Calculated properties

Q: What does GFN1-xTB (tight binding) give for Si$_{2}$C$_{3}$ in R3m (external pressure of 6 GPa) (remark: doubtful: it relaxed to a cell whose proportions differ from the given one's by over 8%)?
A: The volume is 10.0 Å3/atom.

Task: estimate the MACE-MPA-0 (machine-learned potential) result for LiPdGa$_{2}$ in Fm$\bar{3}$m (remark: without LO-TO splitting).
Answer: highest phonon wavenumber at q = 0 (without LO–TO splitting) 323 1/cm

Task: estimate the r2SCAN result for MnP-type chromium monophosphide.
Answer: density of states within about 0.2 eV of the Fermi energy 0.737 states/eV per atom

Task: estimate the BLYP result for Li$_{3}$Ag in Fm$\bar{3}$m (under biaxial strain of +0.8% in the (001) plane) (remark: without LO-TO splitting).
Answer: highest phonon wavenumber at q = 0 (without LO–TO splitting) 358 1/cm

Task: estimate the MACE-MPA-0 (machine-learned potential) result for a sheet of WSSe.
Answer: formation energy per atom -0.42 eV atom⁻¹

Q: What does PBE give for SrCaMn$_{2}$O$_{6}$ in Fm$\bar{3}$m (keeping the SrCaTi$_{2}$O$_{6}$ lattice) (remark: doubtful)?
A: The density of states within about 0.2 eV of the Fermi energy is 0.274 states/eV per atom and the spin polarization around the Fermi energy is 67.80 %.

Q: What does MACE-MPA-0 (machine-learned potential) give for PbIn$_{2}$O$_{4}$ in Cc (remark: without LO-TO splitting)?
A: The highest phonon wavenumber at q = 0 (without LO–TO splitting) is 596 1/cm.

Task: estimate the PBE result for CsYMn2O6 in P-6m2.
Answer: ρ 5.365 g/cm³, average distance from each atom to its closest neighbor 2.092 angstrom, unit-cell parameter a 5.601 angstrom, lattice parameter c 4.872 angstrom and ⟨d⟩ from the Cs site to its 12 NNs 2.911 angstrom

Q: What does LDA give for ZrTiSi2 in Pmn21 (+2.4% biaxial strain in the (001) plane)?
A: The density of states within about 0.2 eV of the Fermi energy is 0.306 states/eV per atom.

Q: What does PBEsol give for FeSb (iron monoantimonide) in Cmcm (under biaxial strain of -2.4% in the (001) plane)?
A: The density of states within about 0.4 eV of the Fermi energy is 0.855 states/eV per atom, the max. atomic spin moment m$_{s}$ is 1.304 μ_B and the average in-plane stress (tensile positive) is -5.559 GPa.

Task: estimate the PBE result for a sheet of Mg$_{2}$FeO$_{6}$ (remark: doubtful: the run may have ended in a false, metastable or unconverged electronic or spin state).
Answer: net spin moment 0.29 Bohr magnetons per atom

Q: What does GW (G0W0 from PBE) give for B4 zinc(II) oxide?
A: The calculated VBM–CBM gap is 1.93 eV.
When it is measured, the band gap is 3.2 eV (bulk).